Computed values

DFT-PBEsol gives Ti5Sn2 (C2/m, no. 12) a N(E) within ~0.4 eV of EF of 1.153 states/eV per atom.

DFT-PBEsol predicts that a neutral vacancy on the magnesium sublattice (VMg) in MgYAgCu (F-43m, no. 216) (32-atom cell) has a N(E) within ~0.4 eV of EF of 0.650 states/eV per atom.

SevenNet-l3i5+D3(BJ) (machine-learned potential) predicts that a sheet of Sb3AsS6 (Pmc21, no. 26) (1 layer) has a cleaving energy of 0.57 J/m2.

DFT-HSE06 gives CrRh3 (P-6m2) a calculated Eg of 0.00 eV.